[PBEsol, at 300 K with vibrations] CaPr₂Cu₄P₄ [P-3m1]: vibrationally corrected PBEsol equilibrium volume at 300 K = 18.24 A^3/atom
[DFT (r2SCAN)] RaBa [Pm-3m]: mean atomic volume = 69 A^3/atom
[r2SCAN+rVV10] Na₂BeSiTe₄ [I-42m]: density = 4.61 g/cc, E_coh per atom = 3.19 eV atom⁻¹
[DFT (r2SCAN)] Zr₃ReIn₂ [P4/mmm]: heat of formation = -0.4 eV atom⁻¹
[DD-r2SCANH with spin-orbit coupling] Cs2MgH4 [Pnma]: computed energy gap = 6.4 eV
[rev-vdW-DF2] tetragonal thallous fluoride [P4/nmm]: computed min. direct gap = 3.11 eV
[DFT (r2SCAN)] KAlF4 [P21/c] (remark: without LO-TO splitting): highest phonon wavenumber at q = 0 (without LO–TO splitting) = 676 cm⁻¹
[r2SCAN+rVV10] OsSe₂ (osmium diselenide) [Pnnm]: density = 10.49 g/cc, E_compound − E_competing phases = 16 meV per atom, E_coh per atom = 4.94 eV atom⁻¹; vs lab value: OsSe2 (Pa-3): cohesive energy = 4.42 eV per atom (heats of formation)
[r2SCAN+rVV10] PbICl (lead chloroiodide) [P-62m]: density = 6.91 g/cc, E_compound − E_competing phases = 28 meV per atom, E_coh per atom = 3.03 eV atom⁻¹
[r2SCAN+rVV10] Rb₄CaSb₂ [R-3m]: static relative permittivity = 11
[DFT (r2SCAN)] ZrTi3Sn2C2 [P3m1]: spectral width of the hyperbolic region = 0.00 eV, C*ab = 1, lightness L* = 75, a* = -1, b* (yellowness/blueness) = 0.00, smallest principal value of ħω_p = 2.60 eV
[DFT (r2SCAN)] Y₂O₂(SO₄) (yttrium oxysulphate) [C2/c]: magnetic moment = 0.0 μ_B/atom
[G0W0@r2SCAN (with r2SCAN's spin-orbit coupling added)] Ba3Zn2As2O2 [R-3m]: computed min. direct gap (G0W0, incl. SOC) = 1.70 eV, computed offset of the smallest direct gap above the band gap in G0W0 with SOC = 0.65 eV
[hybrid DFT (HSE06)] Cs₂SeBr₂Cl₄ [I4/mmm]: computed energy gap = 2.7 eV
[r2SCAN+rVV10, from the optical spectrum] Hf₄CNCl₄ [P2/m]: free-carrier plasma energy = 3.94 eV
[a switching path (energies and Berry phases in r2SCAN)] Li₂Si₂O₅ (LS2) [Ccc2]: intrinsic coercive electric field Ec = 183.0 MV/cm